First-principles data

Calculations on Ti₂CoIr₂CuGa₂ [P4̄m2] with r2SCAN meta-GGA yield a density of 11.20 g/cm^3, a mean nearest-neighbour (NN) spacing of 2.606 Å, a length of lattice vector a of 4.264 Å, a cell length c of 6.050 Å and an average of the 8 shortest interatomic distances from the Co site of 2.604 Å.
Calculations on VAg₄ [C2/m] with DFT (PBEsol) yield a density of 9.840 g/cm^3, a mean nearest-neighbour (NN) spacing of 2.819 Å, a length of lattice vector a of 8.991 Å, a b lattice parameter of 4.005 Å, a cell length c of 6.367 Å and an interaxial angle β in the conventional cell of 134.8 degrees.
Calculations on Cs₄Na₂PAs [P6̄m2] with r2SCAN meta-GGA yield a density of 3.556 g/cm^3, a mean nearest-neighbour (NN) spacing of 3.385 Å, a length of lattice vector a of 5.360 Å, a cell length c of 12.83 Å and an average of the 11 shortest interatomic distances from the Cs site of 3.844 Å.
Calculations on NbPd₂P₂ [P3̄m1] with r2SCAN meta-GGA yield a density of 7.740 g/cm^3, a mean nearest-neighbour (NN) spacing of 2.397 Å, a length of lattice vector a of 3.879 Å, a cell length c of 6.054 Å and an average of the 6 shortest interatomic distances from the Nb site of 2.658 Å.
Calculations on Pt₂Te₃S [P3̄m1] with r²SCAN+D3(BJ) yield a density of 9.405 g/cm^3, a mean nearest-neighbour (NN) spacing of 2.581 Å, a length of lattice vector a of 7.795 Å, a cell length c of 5.402 Å, an average nearest-neighbor distance around S (CN = 3) of 2.452 Å and an average nearest-neighbor distance around Te (CN = 3) of 2.683 Å.
With DFT (PBEsol), we obtain for Ru₆ZnGaSn₄ [P6/mmm] a density of 9.077 g/cm^3, a mean nearest-neighbour (NN) spacing of 2.696 Å, a length of lattice vector a of 5.382 Å, a cell length c of 8.870 Å and an average of the 10 shortest interatomic distances from the Ru site of 2.698 Å.
Calculations on CsKPbF₆ [P312] with r2SCAN meta-GGA yield a density of 3.835 g/cm^3, a mean nearest-neighbour (NN) spacing of 2.247 Å, a length of lattice vector a of 6.497 Å, a cell length c of 5.843 Å and an average of the 6 shortest interatomic distances from the K site of 2.641 Å.
Calculations on Ba3BeN2Se [P4/mmm] with HSE06 hybrid DFT yield a density of 4.911 g/cm^3, a mean nearest-neighbour (NN) spacing of 2.404 Å, a length of lattice vector a of 4.290 Å, a cell length c of 9.700 Å and an average of the 6 shortest interatomic distances from the Se site of 3.059 Å.
With r2SCAN meta-GGA, we obtain for Sc₃GaN₄ [Cmmm] a density of 4.913 g/cm^3, a mean nearest-neighbour (NN) spacing of 2.198 Å, a length of lattice vector a of 6.233 Å, a b lattice parameter of 8.994 Å, a cell length c of 3.142 Å and an average of the 6 shortest interatomic distances from the Ga site of 2.207 Å.
Calculations on PbCdSn2Se4 [P2/m] with r2SCAN meta-GGA yield a density of 6.766 g/cm^3, a mean nearest-neighbour (NN) spacing of 2.959 Å, a length of lattice vector a of 7.304 Å, a b lattice parameter of 4.235 Å, a cell length c of 7.347 Å and an interaxial angle β in the conventional cell of 109.5 degrees.
With r²SCAN+rVV10, we obtain for VWS₂Se₂ [Cm] a density of 6.710 g/cm^3, a mean nearest-neighbour (NN) spacing of 2.399 Å, a length of lattice vector a of 12.51 Å, a b lattice parameter of 3.245 Å, a cell length c of 5.619 Å and an interaxial angle β in the conventional cell of 97.54 degrees.
With r2SCAN meta-GGA, we obtain for TaV2Pd9 [P-3m1] a density of 11.55 g/cm^3, a mean nearest-neighbour (NN) spacing of 2.748 Å, a length of lattice vector a of 5.523 Å, a cell length c of 6.752 Å, an average nearest-neighbor distance around V (CN = 12) of 2.763 Å and an average nearest-neighbor distance around Ta (CN = 12) of 2.754 Å.
Calculations on V₄C₃O [Cmmm] with r2SCAN meta-GGA yield a density of 5.890 g/cm^3, a mean nearest-neighbour (NN) spacing of 2.027 Å, a length of lattice vector a of 5.865 Å, a b lattice parameter of 8.347 Å, a cell length c of 2.946 Å and an average of the 6 shortest interatomic distances from the V site of 2.084 Å.
Calculations on Cd₄Se₃O [Cm] with r2SCAN meta-GGA yield a density of 5.799 g/cm^3, a mean nearest-neighbour (NN) spacing of 2.433 Å, a length of lattice vector a of 15.16 Å, a b lattice parameter of 4.193 Å, a cell length c of 7.168 Å and an interaxial angle β in the conventional cell of 118.0 degrees.
Calculations on Pd₄Al₃Ga [Im3̄m] with r2SCAN meta-GGA yield a density of 8.385 g/cm^3, a mean nearest-neighbour (NN) spacing of 2.646 Å, a length of lattice vector a of 6.112 Å, an average nearest-neighbor distance around Al (CN = 8) of 2.646 Å and an average nearest-neighbor distance around Ga (CN = 8) of 2.646 Å.
With HSE06 hybrid DFT, we obtain for Mg₂Ag₂Ga₂Se₃S₃ [P1] a density of 4.281 g/cm^3, a mean nearest-neighbour (NN) spacing of 2.384 Å, a length of lattice vector a of 7.040 Å, a b lattice parameter of 7.051 Å, a cell length c of 7.122 Å and an average nearest-neighbor distance around Se (CN = 4) of 2.550 Å.